DFT results

crystal & symmetry & functional & calculated bandgap energy [eV] \\
\hline
MgZn15Si8O40 & P1 & HSE06 hybrid DFT & 4.45 \\
La6 Nb4 O24 Sr5 & C2/c & HSE06 hybrid DFT & 4.79 \\
Be7 Cd8 Ge16 P32 Sn1 & I$\bar{4}$ & HSEsol & 0.00 \\
Mo1 Se1 & P6$_3$/m & HSE06 hybrid DFT & 0.00 \\